DFT results

r²SCAN gives TaW7 (P4/mmm, no. 123) (partner: MgO(001)) a W_ad on MgO(001) (r2SCAN) of 0.65 J m⁻².